First-principles data

Task: estimate the transition-state theory on rev-vdW-DF2//r2SCAN+rVV10 result for the reaction SiH3(nBu) → SiH2(nBu)* + H* (with one of the surface's OH pulled off it and onto the Si in the product's settled form, so that the unit has no bond to the surface; SiH3(nBu) = butylsilane) on amorphous HfO2 with 6.7 OH per nm² (1.19 nm² cell, gas at 10 Pa) (remark: this method missed its lab check on sticking probabilities; one patch of a glass that a learned potential made; with estimated vibrations).
Answer: log10(k/s⁻¹) from the adsorbed state at 250 °C 1.5

Q: What does transition-state theory on optB88-vdW//r2SCAN+rVV10 give for the reaction MoOCl4 → MoOCl3* + Cl* (opening one of the surface's Si-O bonds) on α-cristobalite SiO2(101) with 4.9 Cl per nm² (1.63 nm² cell, gas at 10 Pa) (remark: r2SCAN+rVV10 missed its lab check on sticking probabilities; a lower path may exist; with estimated vibrations)?
A: The log10(k/s⁻¹) from the adsorbed state at 250 °C is -21.5.

Q: What does transition-state theory on rev-vdW-DF2//r2SCAN+rVV10 give for the reaction [C5H7O2]* + Mo(cht)(CO)3 → [C5H7O2]Mo(cht)(CO)2* + CO (Mo(cht)(CO)3 = tricarbonyl(cycloheptatriene)molybdenum) at a full inhibitor layer of acetylacetone (enol) (bound by Hacac → C5H7O2* + ½ H2; 3.4 per nm²) on bare TiN(100) (1.78 nm² cell, gas at 10 Pa) (remark: not checked against measurements; from a constrained structure, not a true saddle; its electronic state is in doubt; with estimated vibrations)?
A: The log10(k/s⁻¹) from the adsorbed state at 250 °C is -41.1.

Q: What does transition-state theory on optB88-vdW//r2SCAN+rVV10 give for the reaction Hf(MeCp)2Me2 → Hf(MeCp)2Me* + Me* (Hf(MeCp)2Me2 = dimethylbis(methylcyclopentadienyl)hafnium) at a full inhibitor layer of butanethiol (bound by BuSH → C4H9S* + ½ H2; 6.1 per nm²), less one molecule per cell, on bare Cu(111) surface (supercell area 1.48 nm², p_gas = 10 Pa) (remark: not checked against measurements; a higher saddle may lie on the way; a surface atom is drawn up, over an unknown barrier; from a constrained structure, not a true saddle; its electronic state is in doubt; the inhibitors move aside, over an unknown barrier; with estimated vibrations)?
A: The log10(k/s⁻¹) from the adsorbed state at 250 °C is -17.5.